With revTPSS, we obtain for Hf3Zr3B3N2 [Cm] (remark: doubtful: it includes the strain energy of another functional's geometry) a formation energy referenced to the C2/m phases of Zr6B3N2 and Hf6B3N2 of 3.000 meV atom⁻¹. Calculations on HfZr5B3N2 [Cm] with MS-B86bl (remark: doubtful: it includes the strain energy of another functional's geometry) yield a formation energy referenced to the C2/m phases of Zr6B3N2 and Hf6B3N2 of 0.335 meV atom⁻¹.